When the reaction Ga(C2H5)2* + F* + Zn(C2H5)2(g) → Ga(C2H5)3* + ZnF(C2H5)(g) at the added Ga atom (originally bonded to 6 F) on GaF₃(011̄2) with an extra GaF₃ formula unit (cell area 2.01 nm²) is calculated with rev-vdW-DF2//r2SCAN+rVV10 (remark: not checked against measurements; a state may be metastable), the reaction energy of the ligand's uptake is 0.39 eV.